Relaxed structures from a DFT study of an adlayer of cod on Al/Cu-terminated θ-CuAl2(101)

They can include metastable forms and reference structures, such as a clean host or a free molecule. Learned potentials proposed many of the starting structures, and made any amorphous part.

A slab (Al48C40Cu24H60), relaxed in rev-vdW-DF2 with the first 30 atoms held:
172
Lattice="12.0884 0 0 -3.0221 11.6434 0 0 0 25" pbc="T T F"
Al 3.979 2.763 6
Al 10.023 2.763 6
Al 0.957 6.644 6
Al 7.001 6.644 6
Al -2.065 10.525 6
Al 3.979 10.525 6
Cu 0 1.254 6.348
Cu 6.044 1.254 6.348
Cu 3.022 5.135 6.348
Cu 9.066 5.135 6.348
Cu 0 9.016 6.348
Cu 6.044 9.016 6.348
Al 0.957 3.626 6.696
Al 7.001 3.626 6.696
Al 3.979 7.507 6.696
Al 10.023 7.507 6.696
Al 0.957 11.388 6.696
Al 7.001 11.388 6.696
Al 2.065 1.235 7.896
Al 8.11 1.235 7.896
Al -0.957 5.116 7.896
Al 5.088 5.116 7.896
Al 2.065 8.997 7.896
Al 8.11 8.997 7.896
Cu 3.022 3.607 8.244
Cu 9.066 3.607 8.244
Cu 0 7.488 8.244
Cu 6.044 7.488 8.244
Cu 3.022 11.369 8.244
Cu 9.066 11.369 8.244
Al 5.053 2.066 8.618
Al 11.057 2.056 8.58
Al 2.028 5.976 8.581
Al 8.059 5.978 8.615
Al -1.036 9.836 8.596
Al 5.026 9.851 8.608
Al 0.92 3.61 9.591
Al 7.014 3.587 9.638
Al 10.055 7.473 9.649
Al 3.989 7.478 9.66
Al 0.915 11.335 9.693
Al 7.035 11.34 9.678
Cu 2.901 2.03 10.051
Cu 9.003 2.003 10.188
Cu 5.99 5.918 10.234
Cu 0.002 5.963 10.196
Cu 2.898 9.784 10.229
Cu 8.953 9.758 10.2
Al 6.904 0.435 10.515
Al 0.777 0.501 10.524
Al 3.72 4.356 10.528
Al 9.764 4.408 10.542
Al 6.596 8.309 10.587
Al 0.636 8.39 10.632
Al 4.916 1.894 11.64
Cu -0.218 4.116 11.727
Cu 8.742 7.817 11.695
Cu 8.957 0.174 11.813
Cu 5.914 4.067 11.764
Cu 2.79 7.932 11.772
Cu 2.904 0.489 11.889
Al 10.878 1.864 12.008
Al -1.283 9.838 11.962
Al 1.654 2.629 12.183
Al 4.657 9.654 12.195
Al 7.899 2.717 12.302
Al 1.631 5.751 12.264
Al 4.46 6.234 12.277
Al -1.384 6.473 12.253
Al 1.766 10.671 12.345
Al 7.573 10.1 12.365
Al 7.528 5.877 12.517
H -2.273 11.463 13.459
C -2.091 10.401 13.754
C 10.261 1.987 14.006
C 8.914 2.688 14.117
H 3.342 4.306 14.112
C 5.09 5.64 14.148
C -0.496 6.738 14.088
H -0.362 7.838 14.1
H 8.777 8.661 14.129
C 8.652 9.764 14.083
C 4.001 10.087 14.111
H 4.557 11.047 14.13
C 0.869 6.071 14.181
C 2.516 10.433 14.226
H 4.881 3.482 14.258
H -0.469 3.633 14.27
H 9.067 3.775 14.277
H 2.196 7.754 14.331
H 10.134 0.949 14.356
C 6.611 5.591 14.375
H 1.965 9.532 14.55
H -0.091 10.685 14.48
H 0.261 2.074 14.563
C 4.33 4.375 14.611
H 6.876 4.546 14.607
H 0.763 5.076 14.644
C -0.665 2.654 14.743
H 4.698 6.513 14.697
H 4.41 0.584 14.8
H 9.582 6.825 14.807
C 1.91 6.881 14.946
H 5.518 8.767 14.9
C -1.086 10.475 14.902
H 7.907 1.039 15.025
H 10.335 5.257 15.049
H 2.822 6.281 15.036
H 6.963 2.53 15.061
C -1.564 6.342 15.119
C 7.983 2.124 15.195
C 4.567 9.218 15.233
C 2.188 11.58 15.213
H 6.081 0.597 15.293
H 7.075 7.529 15.262
H 6.911 10.008 15.32
H 3.897 8.37 15.423
H -1.009 9.492 15.396
C 7.985 10.204 15.401
H 8.05 11.292 15.53
H 0.744 0.498 15.612
C 7.062 6.465 15.551
H 8.095 6.2 15.812
H 2.435 0.658 16.001
C -1.407 11.569 15.959
C 4.072 4.246 16.132
H 0.746 8.172 16.235
C 11.274 2.909 16.261
H 3.35 3.422 16.274
C 1.518 7.392 16.349
H 5.116 11.017 16.298
H 10.578 3.753 16.387
H 8.811 8.469 16.414
H 3.559 5.159 16.476
H 0.808 10.552 16.511
H 0.163 3.256 16.635
C -1.362 6.71 16.613
C 4.842 9.982 16.555
C 1.709 11.181 16.617
C 8.363 2.355 16.68
H 5.184 6.692 16.652
H -1.2 7.799 16.683
C 8.463 9.48 16.687
H 8.598 3.427 16.806
C 6.208 6.329 16.842
H 2.391 7.891 16.796
C 5.276 3.997 16.998
H 5.743 9.552 17.012
H 4.354 0.457 17.109
C 10.777 1.754 17.065
H 9.767 6.514 17.125
C 9.472 1.505 17.231
H 7.456 2.168 17.277
C 6.181 4.921 17.349
C 1.023 6.319 17.262
H 7.574 9.29 17.313
C -1.674 11.017 17.329
H 5.395 2.979 17.383
C -0.272 5.997 17.361
H 11.508 1.082 17.521
H 6.644 6.998 17.604
C 3.788 9.968 17.626
C -2.613 10.105 17.61
C 2.551 10.476 17.636
H 9.175 0.635 17.827
H 1.76 5.763 17.85
H 7.008 4.621 18
H -0.571 5.192 18.038
H -1.036 11.362 18.149
H 4.092 9.462 18.55
H 9.419 9.743 18.643
H 1.987 10.314 18.564

A slab (Al48C48Cu24H72), relaxed in rev-vdW-DF2 with the first 30 atoms held:
192
Lattice="12.0884 0 0 -3.0221 11.6434 0 0 0 25" pbc="T T F"
Al 3.979 2.763 6
Al 10.023 2.763 6
Al 0.957 6.644 6
Al 7.001 6.644 6
Al -2.065 10.525 6
Al 3.979 10.525 6
Cu 0 1.254 6.348
Cu 6.044 1.254 6.348
Cu 3.022 5.135 6.348
Cu 9.066 5.135 6.348
Cu 0 9.016 6.348
Cu 6.044 9.016 6.348
Al 0.957 3.626 6.696
Al 7.001 3.626 6.696
Al 3.979 7.507 6.696
Al 10.023 7.507 6.696
Al 0.957 11.388 6.696
Al 7.001 11.388 6.696
Al 2.065 1.235 7.896
Al 8.11 1.235 7.896
Al -0.957 5.116 7.896
Al 5.088 5.116 7.896
Al 2.065 8.997 7.896
Al 8.11 8.997 7.896
Cu 3.022 3.607 8.244
Cu 9.066 3.607 8.244
Cu 0 7.488 8.244
Cu 6.044 7.488 8.244
Cu 3.022 11.369 8.244
Cu 9.066 11.369 8.244
Al 4.882 1.93 8.474
Al 11.073 2.075 8.538
Al 2.08 6.035 8.531
Al 8.113 6.022 8.545
Al -1.002 9.816 8.565
Al 5.02 9.829 8.564
Al 6.792 3.425 9.398
Al 1.062 3.608 9.719
Al 10.141 7.426 9.693
Al 6.975 11.305 9.714
Al 0.963 11.246 9.771
Al 4.083 7.577 9.866
Cu 2.951 1.929 10.128
Cu 8.991 2.094 10.184
Cu 6.154 5.97 10.208
Cu 2.92 9.748 10.217
Cu 9.022 9.749 10.204
Cu 10.787 3.932 10.324
Cu 0.09 5.924 10.27
Al 1.201 0.157 10.505
Al 7.147 0.257 10.478
Al 3.904 4.253 10.474
Al 0.824 8.249 10.532
Al 6.761 8.358 10.601
Al 8.519 4.523 10.962
Cu 2.412 6.227 11.025
Al 5.066 1.881 11.335
Al 11.158 1.705 11.4
Cu 6.076 4.137 11.688
Cu 8.923 7.92 11.726
Al 4.853 9.707 11.948
Cu 9.166 0.402 12.009
Cu 3.174 0.351 12.146
Al 1.542 2.231 12.137
Al 10.396 5.998 12.106
Al 7.484 2.25 12.23
Al -1.247 9.6 12.222
Al 0.984 4.789 12.349
Al 4.479 6.122 12.265
Al 1.549 10.042 12.323
Al 7.77 10.312 12.381
Al 7.371 6.309 12.583
H 2.607 8.183 13.603
H 3.949 10.94 13.687
H 10.944 2.416 13.788
H 3.218 2.63 13.849
C 4.011 9.831 13.78
C 2.641 1.689 13.912
H 8.856 3.336 13.859
C 2.596 9.268 13.856
C 9.199 1.223 13.958
C -0.975 5.876 14.029
C 3.566 0.565 14.125
C 8.288 2.409 14.055
H -0.633 6.919 14.124
H 11.292 0.752 14.213
H 5.223 1.865 14.215
C 0.214 4.964 14.223
C 5.019 6.029 14.224
H 8.185 8.804 14.202
C -2.014 9.795 14.166
C 8.543 9.853 14.212
H -1.651 10.823 14.333
C 10.59 1.568 14.413
H 4.89 3.9 14.439
C 6.545 6.073 14.421
H 5.657 0.194 14.474
H 8.772 0.371 14.499
H -0.191 3.97 14.464
H 0.811 2.569 14.618
H 3.356 4.714 14.601
H 6.892 5.045 14.638
H 9.068 6.124 14.569
H 0.08 11.358 14.632
C 4.892 0.94 14.712
H 4.564 6.928 14.668
H 5.927 9.637 14.73
H 9.667 4.514 14.796
C 1.528 1.81 14.941
C 4.411 4.794 14.875
H 1.856 6.196 14.906
H -0.599 8.349 14.936
H 0.982 0.863 15.009
H 6.565 3.205 15.048
C 9.933 5.568 14.955
H 0.839 9.226 15.042
C 4.868 9.576 15.022
C 1.899 9.425 15.209
C 7.385 2.508 15.265
C 1.233 5.365 15.288
C -1.489 8.881 15.295
H 6.935 1.527 15.371
H 1.902 4.514 15.44
H 8.083 7.174 15.431
H 6.553 7.978 15.384
H 9.858 8.088 15.426
H 4.718 8.553 15.381
H 7.117 11.021 15.397
C 7.009 7 15.537
C 8.076 10.515 15.526
H 1.952 10.459 15.556
H 8.797 11.308 15.771
H 4.136 11.446 15.812
C 10.671 2.078 15.877
H 10.336 3.119 15.854
H 2.99 7.708 16.01
H -0.368 2.125 16.174
H 2.867 2.923 16.167
C 4.665 10.561 16.195
C 4.87 1.199 16.269
C 2.056 2.209 16.334
H 4.85 2.286 16.408
C 4.598 4.724 16.42
C 2.349 8.525 16.381
C 9.964 5.806 16.498
H 8.243 8.596 16.504
H -0.304 10.246 16.46
H 5.637 10.967 16.491
H 8.548 3.795 16.57
H 5.625 4.377 16.598
H 0.149 6.717 16.554
H 5.823 0.863 16.698
C 7.942 2.885 16.659
C 0.741 5.799 16.683
H -1.753 6.819 16.709
C -1.016 9.434 16.662
H 3.944 3.949 16.837
H 8.92 5.811 16.818
H 1.461 8.033 16.776
C 7.979 9.611 16.782
H 1.267 2.753 16.872
C 9.924 1.399 16.977
C 6.773 6.58 17.01
C 3.786 0.597 17.111
H 7.038 5.516 17.125
H -0.379 8.642 17.1
H 6.939 9.565 17.14
C 2.539 1.075 17.168
C 4.385 5.964 17.223
H 7.077 3.154 17.287
H 1.631 6.077 17.261
C 8.706 1.8 17.356
C 10.694 4.841 17.386
H 10.425 0.599 17.53
C -0.064 4.838 17.479
C 5.385 6.803 17.508
C 3.003 9.212 17.541
C 3.994 10.102 17.454
H 3.393 6.156 17.632
H 7.472 7.139 17.651
H 1.044 11.387 17.737
H 1.802 0.598 17.817
C -1.87 9.895 17.807
C 8.891 9.997 17.903
H 10.107 4.151 17.998
H 5.193 7.692 18.113
H 8.212 1.302 18.197
H 0.442 4.165 18.177
H 4.363 10.558 18.381
H 2.628 8.954 18.539
H -1.271 10.174 18.683
H 8.455 10.356 18.841

A slab (Al48C48Cu24H72), relaxed in rev-vdW-DF2 with the first 30 atoms held:
192
Lattice="12.0884 0 0 -3.0221 11.6434 0 0 0 25" pbc="T T F"
Al 3.979 2.763 6
Al 10.023 2.763 6
Al 0.957 6.644 6
Al 7.001 6.644 6
Al -2.065 10.525 6
Al 3.979 10.525 6
Cu 0 1.254 6.348
Cu 6.044 1.254 6.348
Cu 3.022 5.135 6.348
Cu 9.066 5.135 6.348
Cu 0 9.016 6.348
Cu 6.044 9.016 6.348
Al 0.957 3.626 6.696
Al 7.001 3.626 6.696
Al 3.979 7.507 6.696
Al 10.023 7.507 6.696
Al 0.957 11.388 6.696
Al 7.001 11.388 6.696
Al 2.065 1.235 7.896
Al 8.11 1.235 7.896
Al -0.957 5.116 7.896
Al 5.088 5.116 7.896
Al 2.065 8.997 7.896
Al 8.11 8.997 7.896
Cu 3.022 3.607 8.244
Cu 9.066 3.607 8.244
Cu 0 7.488 8.244
Cu 6.044 7.488 8.244
Cu 3.022 11.369 8.244
Cu 9.066 11.369 8.244
Al 4.877 1.928 8.474
Al 11.072 2.071 8.54
Al 2.073 6.031 8.528
Al 8.114 6.021 8.545
Al -1.007 9.813 8.566
Al 5.021 9.829 8.563
Al 6.79 3.42 9.394
Al 1.062 3.609 9.723
Al 10.141 7.422 9.695
Al 6.975 11.301 9.716
Al 0.959 11.246 9.766
Al 4.075 7.575 9.852
Cu 2.944 1.926 10.131
Cu 8.988 2.086 10.186
Cu 6.155 5.963 10.203
Cu 2.917 9.745 10.213
Cu 9.018 9.744 10.208
Cu 10.785 3.927 10.321
Cu 0.084 5.922 10.275
Al 1.193 0.154 10.507
Al 7.145 0.25 10.479
Al 3.9 4.247 10.475
Al 0.82 8.246 10.53
Al 6.757 8.349 10.604
Al 8.519 4.508 10.961
Cu 2.407 6.223 11.019
Al 5.059 1.872 11.337
Al 11.149 1.703 11.408
Cu 6.073 4.129 11.682
Cu 8.924 7.913 11.728
Cu 9.161 0.39 12.014
Al 4.847 9.699 11.952
Cu 3.161 0.349 12.146
Al 1.53 2.228 12.142
Al 10.389 5.985 12.116
Al 7.476 2.24 12.23
Al 4.483 6.136 12.241
Al -1.252 9.593 12.229
Al 1.541 10.047 12.311
Al 0.984 4.791 12.355
Al 7.764 10.297 12.389
Al 7.375 6.296 12.573
H 2.584 8.179 13.585
H 3.943 10.928 13.699
H 10.926 2.381 13.823
C 2.579 9.264 13.84
C 3.999 9.817 13.781
C 2.616 1.68 13.922
H 3.189 2.624 13.87
H 8.847 3.305 13.867
C 9.179 1.192 13.97
C -0.988 5.844 14.042
C 3.546 0.558 14.126
C 8.273 2.381 14.059
H 11.269 0.712 14.226
H 5.195 1.865 14.224
C 0.211 4.941 14.232
C 5.012 6.025 14.197
H -0.658 6.888 14.151
H 8.18 8.776 14.2
C -2.02 9.77 14.178
C 8.536 9.826 14.219
C 10.568 1.527 14.437
H 4.862 3.896 14.397
C 6.537 6.052 14.404
H -1.659 10.796 14.355
H 5.64 0.195 14.469
H 8.744 0.34 14.505
H -0.188 3.94 14.455
H 0.778 2.539 14.638
H 3.333 4.724 14.551
H 6.873 5.02 14.618
H 9.04 6.026 14.571
H 4.564 6.924 14.646
H 0.064 11.347 14.63
C 4.871 0.935 14.714
H 5.906 9.613 14.743
H 9.699 4.442 14.812
C 4.387 4.792 14.835
H 1.842 6.17 14.937
H -0.597 8.328 14.941
H 0.963 0.83 15.006
C 1.502 1.782 14.951
H 6.547 3.186 15.042
C 9.924 5.506 14.963
H 0.812 9.269 15.021
C 4.846 9.547 15.029
C 1.879 9.427 15.19
C 7.364 2.486 15.263
C 1.22 5.335 15.308
C -1.495 8.846 15.299
H 6.91 1.506 15.368
H 8.082 7.134 15.424
H 6.558 7.953 15.372
H 9.859 8.044 15.415
H 4.697 8.519 15.374
H 7.1 10.977 15.41
H 1.892 4.487 15.46
C 7.005 6.971 15.524
H 1.969 10.454 15.548
C 8.063 10.476 15.537
H 8.778 11.272 15.788
H 4.133 11.418 15.839
C 10.653 2.013 15.909
H 10.356 3.066 15.901
H 2.959 7.694 15.964
H -0.387 2.016 16.214
H 2.831 2.889 16.194
C 4.638 10.515 16.215
C 4.848 1.181 16.273
C 2.026 2.167 16.35
C 2.307 8.498 16.344
H 4.818 2.267 16.422
C 4.561 4.715 16.38
C 9.941 5.756 16.506
H 8.247 8.552 16.503
H -0.308 10.189 16.488
H 5.614 10.898 16.532
H 8.545 3.757 16.566
H 5.583 4.352 16.565
H 0.115 6.675 16.568
H 5.804 0.85 16.699
C 7.919 2.861 16.658
C 0.716 5.764 16.702
H 10.302 6.774 16.714
H 1.415 7.992 16.711
C -1.032 9.383 16.677
H 3.894 3.948 16.788
H 8.895 5.755 16.819
C 7.969 9.563 16.787
H 1.232 2.698 16.893
C 9.875 1.345 16.995
C 6.755 6.546 16.994
C 3.769 0.561 17.109
H 7.006 5.478 17.104
H -0.408 8.58 17.115
H 6.929 9.502 17.139
C 2.517 1.027 17.169
C 4.359 5.955 17.184
H 7.058 3.15 17.281
H 1.599 6.052 17.286
C 8.659 1.763 17.36
C 10.672 4.8 17.402
C -0.086 4.8 17.497
C 5.365 6.782 17.481
C 2.943 9.165 17.525
C 3.942 10.05 17.459
H 10.354 0.534 17.552
H 3.366 6.16 17.585
H 7.455 7.093 17.643
H 1.035 11.348 17.726
H 1.784 0.536 17.814
C -1.887 9.847 17.82
C 8.874 9.951 17.912
H 10.085 4.111 18.016
H 5.177 7.67 18.088
H 8.147 1.268 18.192
H 0.422 4.13 18.197
H 4.3 10.496 18.395
H 2.55 8.902 18.514
H -1.289 10.126 18.697
H 8.434 10.312 18.848

A slab (Al48C48Cu24H72), relaxed in rev-vdW-DF2 with the first 30 atoms held:
192
Lattice="12.0884 0 0 -3.0221 11.6434 0 0 0 25" pbc="T T F"
Al 3.979 2.763 6
Al 10.023 2.763 6
Al 0.957 6.644 6
Al 7.001 6.644 6
Al -2.065 10.525 6
Al 3.979 10.525 6
Cu 0 1.254 6.348
Cu 6.044 1.254 6.348
Cu 3.022 5.135 6.348
Cu 9.066 5.135 6.348
Cu 0 9.016 6.348
Cu 6.044 9.016 6.348
Al 0.957 3.626 6.696
Al 7.001 3.626 6.696
Al 3.979 7.507 6.696
Al 10.023 7.507 6.696
Al 0.957 11.388 6.696
Al 7.001 11.388 6.696
Al 2.065 1.235 7.896
Al 8.11 1.235 7.896
Al -0.957 5.116 7.896
Al 5.088 5.116 7.896
Al 2.065 8.997 7.896
Al 8.11 8.997 7.896
Cu 3.022 3.607 8.244
Cu 9.066 3.607 8.244
Cu 0 7.488 8.244
Cu 6.044 7.488 8.244
Cu 3.022 11.369 8.244
Cu 9.066 11.369 8.244
Al 5.051 2.068 8.529
Al 11.067 2.063 8.523
Al 2.008 5.972 8.573
Al 8.06 5.983 8.587
Al -0.995 9.849 8.572
Al 5.037 9.831 8.594
Al 7.006 3.618 9.624
Al 10.032 7.494 9.65
Al 0.91 3.569 9.659
Al 3.986 7.488 9.708
Al 0.978 11.304 9.735
Al 6.986 11.328 9.747
Cu 2.983 1.95 10.102
Cu 8.997 2.036 10.123
Cu -0.19 5.893 10.178
Cu 5.998 5.964 10.194
Cu 2.945 9.794 10.218
Cu 9.015 9.793 10.194
Al 3.861 4.275 10.443
Al 1.129 0.253 10.532
Al 7.137 0.328 10.522
Al 9.849 4.318 10.549
Al 0.665 8.272 10.583
Al 6.743 8.36 10.602
Al 5.108 1.88 11.373
Al 11.172 1.925 11.359
Al 1.893 5.763 11.449
Cu 5.902 4.135 11.751
Cu 2.847 7.964 11.827
Cu 8.886 8.025 11.768
Cu 0.013 4.208 11.996
Al 4.915 9.772 11.995
Cu 3.184 0.411 12.122
Cu 9.191 0.527 12.051
Al 1.627 2.417 12.115
Al 7.633 2.534 12.192
Al -1.238 9.679 12.19
Al 7.561 6.032 12.252
Al 4.487 6.19 12.258
Al 10.356 6.213 12.279
Al 7.864 10.511 12.34
Al 1.562 10.118 12.372
H 4.006 11.05 13.742
H 2.73 8.257 13.849
C 4.069 9.944 13.845
C 2.678 1.835 13.893
H 11.007 2.479 13.894
H 3.261 2.776 13.852
H 9.022 3.487 13.929
H 1.939 5.892 13.874
C 9.246 1.35 13.989
C 0.059 4.825 13.958
C 2.653 9.377 13.968
C 3.622 0.709 14.085
C 8.394 2.586 14.067
C -0.957 5.901 14.122
H 8.211 8.966 14.086
C -1.958 9.881 14.132
H 11.322 0.807 14.232
H 5.326 1.971 14.177
C 5.185 5.981 14.171
C 6.718 5.997 14.153
C 8.607 9.997 14.155
H -0.447 6.865 14.261
H -1.556 10.889 14.323
H -0.322 3.92 14.438
H 5.698 0.292 14.473
H 8.753 0.526 14.519
C 10.64 1.624 14.484
H 2.014 4.253 14.523
H 7.078 5.004 14.47
C 1.405 5.161 14.523
H 4.892 3.894 14.597
H 4.834 6.947 14.58
H 0.135 11.51 14.61
C 4.953 1.067 14.684
H 0.814 2.612 14.661
H 3.491 4.89 14.845
H 5.996 9.747 14.768
C 1.579 1.885 14.942
H 8.248 7.34 14.897
H -0.533 8.44 14.855
H 1.08 0.91 14.972
C 4.562 4.866 15
H 6.634 7.95 14.998
H 6.662 3.357 15.101
H 9.206 6.09 15.087
C 7.223 7.039 15.139
C 4.942 9.681 15.073
H 9.908 4.518 15.159
C 10.153 5.582 15.249
C -1.438 8.935 15.233
H 0.911 9.301 15.189
C 7.494 2.667 15.286
C 1.964 9.541 15.34
H 7.052 1.679 15.379
H 9.934 8.115 15.354
H 4.803 8.653 15.429
H 7.182 11.132 15.365
C 8.129 10.605 15.487
H 1.986 10.587 15.651
H 0.83 6.766 15.794
H 8.862 11.368 15.786
C 1.392 5.827 15.914
H 4.145 11.524 15.862
C 10.785 2.029 15.989
H 10.645 3.115 16.054
H 2.425 6.107 16.143
H 3.121 7.881 16.138
C 4.916 1.356 16.232
H 2.85 3.033 16.244
C 4.745 10.68 16.236
H -0.265 1.856 16.273
H 4.798 2.439 16.348
H 8.226 8.636 16.321
C 2.088 2.249 16.353
H -0.37 10.382 16.417
C 4.812 4.855 16.539
C 2.461 8.672 16.527
H 5.707 11.144 16.465
H 8.764 3.874 16.604
C 7.156 6.607 16.634
C -0.989 9.492 16.607
H 5.894 1.113 16.665
C 8.079 3.019 16.685
H 5.786 4.385 16.726
H 7.327 5.523 16.679
C 10.557 5.876 16.72
C 7.987 9.632 16.676
H -1.241 6.935 16.794
H 1.256 2.704 16.901
H 4.063 4.194 17
H 1.603 8.142 16.956
H -0.266 8.762 17.015
H 6.941 9.593 17.01
C 3.882 0.679 17.076
C 2.617 1.104 17.146
C 9.945 1.409 17.058
C 0.828 5.068 17.068
H 7.98 7.064 17.199
H 7.24 3.362 17.311
H 9.641 5.787 17.322
C 4.787 6.166 17.256
C 5.866 6.955 17.308
C 8.746 1.887 17.401
C -0.469 5.052 17.392
C 4.159 10.225 17.536
H 10.368 0.568 17.617
H 1.534 4.521 17.697
C 3.15 9.36 17.666
H 1.181 11.467 17.677
H 1.899 0.581 17.785
H 3.873 6.467 17.776
H 5.809 7.904 17.849
C -1.875 9.834 17.768
C 8.882 9.915 17.84
H 8.19 1.414 18.217
H -0.785 4.454 18.255
H 4.586 10.671 18.442
H 2.808 9.103 18.675
H -1.303 10.056 18.678
H 8.425 10.192 18.796

A slab (Al48C48Cu24H72), relaxed in rev-vdW-DF2 with the first 30 atoms held:
192
Lattice="12.0884 0 0 -3.0221 11.6434 0 0 0 25" pbc="T T F"
Al 3.979 2.763 6
Al 10.023 2.763 6
Al 0.957 6.644 6
Al 7.001 6.644 6
Al -2.065 10.525 6
Al 3.979 10.525 6
Cu 0 1.254 6.348
Cu 6.044 1.254 6.348
Cu 3.022 5.135 6.348
Cu 9.066 5.135 6.348
Cu 0 9.016 6.348
Cu 6.044 9.016 6.348
Al 0.957 3.626 6.696
Al 7.001 3.626 6.696
Al 3.979 7.507 6.696
Al 10.023 7.507 6.696
Al 0.957 11.388 6.696
Al 7.001 11.388 6.696
Al 2.065 1.235 7.896
Al 8.11 1.235 7.896
Al -0.957 5.116 7.896
Al 5.088 5.116 7.896
Al 2.065 8.997 7.896
Al 8.11 8.997 7.896
Cu 3.022 3.607 8.244
Cu 9.066 3.607 8.244
Cu 0 7.488 8.244
Cu 6.044 7.488 8.244
Cu 3.022 11.369 8.244
Cu 9.066 11.369 8.244
Al 10.929 1.929 8.472
Al 5.036 2.085 8.535
Al 2.067 6.026 8.544
Al 8.12 6.035 8.529
Al -1.03 9.82 8.565
Al 5.043 9.816 8.565
Al 0.75 3.424 9.404
Al 7.106 3.612 9.723
Al 4.099 7.43 9.701
Al 0.938 11.3 9.701
Al 7.008 11.243 9.771
Al 10.115 7.567 9.891
Cu 9.002 1.923 10.125
Cu 2.958 2.099 10.179
Cu 0.102 5.969 10.212
Cu 2.985 9.74 10.206
Cu 8.966 9.753 10.217
Cu 4.734 3.941 10.345
Cu 6.121 5.929 10.274
Al 7.249 0.153 10.512
Al 1.115 0.27 10.468
Al 9.971 4.235 10.452
Al 6.895 8.239 10.539
Al 0.7 8.361 10.593
Al 2.456 4.554 10.96
Cu 8.443 6.175 11.025
Al 11.124 1.881 11.334
Al 5.137 1.714 11.387
Cu 0.037 4.138 11.704
Cu 2.83 7.891 11.717
Al -1.186 9.724 11.919
Cu 3.155 0.397 11.989
Cu 9.238 0.348 12.142
Al 7.616 2.231 12.144
Al 4.325 6.003 12.115
Al 1.459 2.263 12.219
Al 4.81 9.575 12.189
Al 6.959 4.76 12.348
Al 10.494 6.052 12.276
Al 7.612 10.045 12.339
Al 1.744 10.296 12.379
Al 1.278 6.294 12.643
H 8.695 8.215 13.621
H 4.993 2.4 13.73
H -2.063 10.981 13.659
H 9.32 2.626 13.829
H 2.893 3.31 13.83
C -2 9.872 13.753
C 3.254 1.202 13.928
C 8.734 1.692 13.912
C 8.679 9.3 13.875
C 2.332 2.376 14.019
C 4.988 5.897 14.048
C 9.657 0.564 14.117
H 5.359 6.929 14.133
C 4.074 9.801 14.133
H 5.351 0.753 14.208
H 11.329 1.853 14.171
C 6.161 4.961 14.215
C -1.106 6.015 14.247
H 2.2 8.792 14.217
C 2.544 9.846 14.203
H 4.43 10.836 14.274
C 4.641 1.569 14.378
H 11.742 0.184 14.484
H 2.837 0.352 14.48
H 5.756 3.971 14.461
H 9.381 4.58 14.5
C 0.414 6.079 14.479
H 6.943 2.612 14.645
H 2.987 6.291 14.614
H -1.573 6.944 14.614
H 6.175 11.361 14.635
C 10.986 0.946 14.695
H 0.755 5.061 14.744
H -0.061 9.704 14.667
H 10.98 3.939 14.805
H 3.436 4.625 14.805
H 7.835 6.173 14.848
H 5.52 8.391 14.904
H 7.077 0.899 15.034
C 7.644 1.833 14.961
H 0.606 3.142 15.043
C 10.344 4.824 14.969
C 3.799 5.647 14.984
C -1.115 9.609 14.968
H 6.963 9.257 15.118
C 1.432 2.44 15.234
H 0.632 8.063 15.235
H 0.993 1.45 15.304
C 7.207 5.356 15.252
H -1.243 8.57 15.284
C 4.623 8.91 15.268
C 8.03 9.434 15.259
H 7.866 4.496 15.387
H 3.894 8.109 15.416
H 1.155 11.05 15.399
C 2.104 10.523 15.518
C 0.839 7.047 15.572
H 8.105 10.455 15.64
H 1.922 7.003 15.677
C 4.696 2.135 15.819
H 4.25 3.134 15.763
H 2.844 11.301 15.753
H 8.996 7.61 15.923
H -2.029 11.34 15.883
H 5.736 2.309 16.1
C 10.964 1.263 16.238
H 9.008 2.918 16.195
C -1.34 10.54 16.183
H 10.871 2.354 16.33
C 8.185 2.215 16.355
C 8.48 8.472 16.38
H 5.765 10.329 16.42
H -0.412 11.071 16.412
C 10.126 5.058 16.493
C 3.841 5.846 16.536
H 6.169 6.74 16.529
H 2.206 8.599 16.502
C 1.965 2.785 16.645
H 2.504 3.741 16.597
H 9.87 6.118 16.63
C 5.095 9.483 16.627
H -0.148 1.013 16.669
C 6.746 5.811 16.654
H 9.248 4.505 16.842
H 4.197 6.862 16.77
H 7.577 8.047 16.822
C 1.988 9.63 16.776
C 4.031 1.418 16.945
H 7.4 2.758 16.901
H 2.793 5.821 16.867
C 0.233 6.925 16.995
H -0.787 7.34 16.98
C 9.926 0.624 17.107
H 5.775 8.72 17.051
H 0.951 9.636 17.137
C 8.671 1.079 17.183
H 7.652 6.068 17.222
C 2.793 1.741 17.331
H 1.08 2.985 17.26
C -0.807 4.716 17.379
C 4.599 4.872 17.391
H 4.598 0.661 17.496
C 5.932 4.859 17.455
C 9.279 9.009 17.531
C -1.835 9.921 17.454
C 0.201 5.564 17.603
H 0.807 7.589 17.656
H 7.217 11.418 17.723
H 7.946 0.597 17.842
C 4.241 9.895 17.79
H -0.82 3.739 17.872
C 2.913 9.986 17.896
H 4.028 4.171 18.006
H 6.441 4.164 18.13
H 2.341 1.224 18.185
H 1.021 5.269 18.267
H -1.35 10.243 18.383
H 9.029 8.601 18.517
H 4.841 10.151 18.672
H 2.483 10.308 18.85
